Calculated properties

Crystal; Space group; Functional; Average Na Bader charge [e]; Average La Bader charge [e]; Average Np Bader charge [e]; Average Te Bader charge [e]
Na3La2NpTe6; C2/m; r2SCAN+rVV10; 0.86; 1.75; 1.68; -1.29